SrZn₂, (101̄1) slab, ~14 Å thick, outermost Sr replaced by Eu
functional: HISS
density of states within about 0.2 eV of the Fermi level: 0.569 states/eV per atom
spin polarisation near the Fermi level: 1.53 %
largest spin moment on one atom: 7.081 μB